Computed values

DD-r2SCANH predicts that LiAlC [Fddd] has a difference between the lowest direct and fundamental band gaps (E_dir − Eg) in DD-r2SCANH of 0.00 eV.
r2SCAN+rVV10 predicts that SrCaCuH5 [Ama2] has a net spin moment of 0.00 μB per atom.
r2SCAN gives the (102) facet of ZnAl₂SiN₄ [Pmc2₁] a surface energy of 2.88 J m-2.
r2SCAN predicts that Cs2Na2SnSi11As10P2 [Pm] has an enthalpy of formation of -0.30 eV atom⁻¹.